Calculations on O substituting for As in chalcopyrite magnesium silicon arsenide (I-42d) (in the growth that favours it most) with r2SCAN with HSE06 band edges yield an energy of formation for net charge +1 with the electron chemical potential at the VBM of 1.92 eV, an energy of formation for net charge 0 with the electron chemical potential at the VBM of 2.29 eV, an energy of formation for net charge -1 with the electron chemical potential at the VBM of 3.37 eV and an energy of formation for net charge -2 with the electron chemical potential at the VBM of 5.86 eV.
Calculations on the S self-interstitial in ScInS2 (R-3m) (in the growth that favours it most) with r2SCAN with HSE06 band edges (remark: further charges may be stable) yield an energy of formation for net charge 0 with the electron chemical potential at the VBM of 2.35 eV, an energy of formation for net charge -1 with the electron chemical potential at the VBM of 2.97 eV and an energy of formation for net charge -2 with the electron chemical potential at the VBM of 3.14 eV.
Calculations on a missing B atom in huntite-type neodymium gallium borate (site 9e at 0.44 0 0.5, in the growth that favours it most) with r2SCAN with HSE06 band edges yield an energy of formation for net charge -3 with the electron chemical potential at the VBM of 12.17 eV.
Calculations on Mg on Ga's site in Ga4SbAs3 (P-43m) (in the growth that favours it most) with r2SCAN+rVV10 with HSE06 band edges yield an energy of formation for net charge 0 with the electron chemical potential at the VBM of 1.00 eV and an energy of formation for net charge -1 with the electron chemical potential at the VBM of 1.03 eV.
Calculations on a missing Te atom in ordered Mg0.125Cd0.875Te (F-43m) (site 16e at 0.62 0.62 0.62, in the growth that favours it most) with r2SCAN+rVV10 with HSE06 band edges (remark: further charges may be stable) yield an energy of formation for net charge +2 with the electron chemical potential at the VBM of 0.10 eV, an energy of formation for net charge +1 with the electron chemical potential at the VBM of 1.41 eV and an energy of formation for net charge 0 with the electron chemical potential at the VBM of 1.76 eV.
With r2SCAN with HSE06 band edges, we obtain for a missing Sc atom in AgScSe2 (P-3m1) (in the growth that favours it most) (remark: further charges may be stable) an energy of formation for net charge +1 with the electron chemical potential at the VBM of 2.21 eV, an energy of formation for net charge -2 with the electron chemical potential at the VBM of 2.34 eV and an energy of formation for net charge -3 with the electron chemical potential at the VBM of 2.44 eV.
With r2SCAN with HSE06 band edges, we obtain for In vacancy in In7GaO12 (C2/c) (site 4a at 0 0 0, in the growth that favours it most) an energy of formation for net charge +2 with the electron chemical potential at the VBM of 4.28 eV, an energy of formation for net charge +1 with the electron chemical potential at the VBM of 4.88 eV, an energy of formation for net charge 0 with the electron chemical potential at the VBM of 6.20 eV, an energy of formation for net charge -2 with the electron chemical potential at the VBM of 9.20 eV and an energy of formation for net charge -3 with the electron chemical potential at the VBM of 11.09 eV.
Calculations on a missing O atom in Hg2(AsO4)F (C2/c) (site 8f at 0.14 0.3 0.36, in equilibrium with the phases into which the crystal would decompose) with r2SCAN with HSE06 band edges (remark: further charges may be stable) yield an energy of formation for net charge +2 with the electron chemical potential at the VBM of -1.49 eV and an energy of formation for net charge 0 with the electron chemical potential at the VBM of 1.21 eV.
With r2SCAN with HSE06 band edges, we obtain for a missing Ba atom in layered perovskite BaLa2In2O7 (in the growth that favours it most) an energy of formation for net charge +1 with the electron chemical potential at the VBM of 3.57 eV, an energy of formation for net charge -1 with the electron chemical potential at the VBM of 4.32 eV and an energy of formation for net charge -2 with the electron chemical potential at the VBM of 5.14 eV.
Calculations on N substituting for Se in SbSe2 (C2/m) (site 4i at 0.35 0 0.4, in the growth that favours it most) with r2SCAN+rVV10 with HSE06 band edges (remark: further charges may be stable) yield an energy of formation for net charge -1 with the electron chemical potential at the VBM of 3.50 eV.
With r2SCAN+rVV10 with HSE06 band edges, we obtain for a missing Se atom in In2TeSe2 (I4_1md) (in the growth that favours it most) an energy of formation for net charge +2 with the electron chemical potential at the VBM of 0.59 eV, an energy of formation for net charge +1 with the electron chemical potential at the VBM of 1.89 eV, an energy of formation for net charge 0 with the electron chemical potential at the VBM of 1.32 eV, an energy of formation for net charge -1 with the electron chemical potential at the VBM of 3.16 eV, an energy of formation for net charge -2 with the electron chemical potential at the VBM of 5.12 eV and an energy of formation for net charge -3 with the electron chemical potential at the VBM of 8.07 eV.
Calculations on F substituting for S in Ag10Si3S11 (P-1) (site 2i at 0.28 0.16 0.61, in the growth that favours it most) with r2SCAN with HSE06 band edges yield an energy of formation for net charge +1 with the electron chemical potential at the VBM of 0.02 eV, an energy of formation for net charge 0 with the electron chemical potential at the VBM of 1.81 eV and an energy of formation for net charge -1 with the electron chemical potential at the VBM of 3.16 eV.
With r2SCAN with HSE06 band edges, we obtain for Cr substituting for Si in BaSi4O9 (P321) (site 6g at 0.15 0.66 0.41, in the growth that favours it most) an energy of formation for net charge +2 with the electron chemical potential at the VBM of -1.45 eV, an energy of formation for net charge +1 with the electron chemical potential at the VBM of -1.04 eV, an energy of formation for net charge 0 with the electron chemical potential at the VBM of 0.84 eV, an energy of formation for net charge -1 with the electron chemical potential at the VBM of 4.54 eV and an energy of formation for net charge -2 with the electron chemical potential at the VBM of 9.97 eV.
With r2SCAN with HSE06 band edges, we obtain for H at an interstitial site in sinoite (disilicon dinitride oxide) (in the growth that favours it most) an energy of formation for net charge +1 with the electron chemical potential at the VBM of -1.12 eV, an energy of formation for net charge 0 with the electron chemical potential at the VBM of 3.14 eV and an energy of formation for net charge -1 with the electron chemical potential at the VBM of 6.60 eV.
Calculations on S on Tl's site in Tl2SiS3 (P-1) (site 2i at 0.06 0.11 0.17, in the growth that favours it most) with r2SCAN+rVV10 with HSE06 band edges yield an energy of formation for net charge +1 with the electron chemical potential at the VBM of 0.39 eV and an energy of formation for net charge -1 with the electron chemical potential at the VBM of 2.27 eV.
With r2SCAN+rVV10 with HSE06 band edges, we obtain for Si substituting for P in BaP3 (C2/m) (site 4i at 0.41 0 0.02, in the growth that favours it most) an energy of formation for net charge +1 with the electron chemical potential at the VBM of 0.71 eV, an energy of formation for net charge 0 with the electron chemical potential at the VBM of 1.22 eV and an energy of formation for net charge -1 with the electron chemical potential at the VBM of 1.83 eV.